monoclinic ZrO2 (P21/c, no. 14), chlorine atom occupying an oxygen lattice site (Cl_O), charge +2, spin 1/2, on the O site with 3 Zr at a mean 2.09 Å, about C1 symmetry, nucleus: Zr with 7 O at 2.06 to 2.30 Å and 1 Cl at 2.95 Å, 2.19 Å from the atom with the most spin | DD-PBE0 on HSE06 geometries (remark: this charge is never the stable one; the isotropic part lacks core polarization) | axial ⁹¹Zr hyperfine coupling b (A∥ = a + 2b): 0.33 MHz